With rev-vdW-DF2, we obtain for 3R-WS2 (+1% uniaxial strain along [11-20], other dimensions held) a ΔE vs. the undeformed cell of 1.220 meV atom⁻¹ and a uniaxial stress (+ tensile, − compressive) of 2.347 GPa.